Computed values

DD-PBE0 on HSE06 geometries gives a defect pair of a magnesium dopant on an indium site and a vacant oxygen site in bixbyite In<sub>2</sub>O<sub>3</sub> (charge +2, spin 1/2, on the In site with 6 O at a mean 2.19 Å, about C1 symmetry, nucleus: In with 6 O at 2.17 to 2.19 Å, 3.68 Å from the atom with the most spin) a NQCC of ¹¹⁵In of 150 MHz and a net spin within the atom's Voronoi cell of -0.003 electrons.
HSE06 gives vanadium (V, which isn't a vacancy) on Ga's site in InGaZnO4 (space group P2/m) (Ga and Zn ordered in rows, charge +1, spin 1/2, about Cs symmetry, nucleus: In with 6 O at 2.14 to 2.22 Å, 3.63 Å from the atom with the most spin, mean of 2 alike) (remark: the sign means little, as η is near 1) a NQCC of ¹¹⁵In of 149 MHz and an asymmetry of the EFG tensor of 0.90.